DFT results

At the transition-state theory on HSE06-D3(BJ)//r2SCAN+rVV10 level, the reaction RuO2(OH)(μ-O)* + H2 → RuHO2(μ-O)* + H2O on methylated amorphous SiO2 (a model of SiOCH), with 2.8 Si-CH3 and 1.4 OH per nm², carrying the product of C-H* + RuO4 → C-(RuO4·H)* (A = 1.45 nm², P = 10 Pa) (remark: not checked against measurements; one patch of a glass that a learned potential made; the slab may have a lower form; with estimated vibrations) shows a log10(k/s⁻¹) from the adsorbed state at 250 °C of -2.0.